Simulation summary

Ca2TiIrO6 (space group P21/c) | DFT (r2SCAN) | total magnetic moment per atom 0.0 μB/atom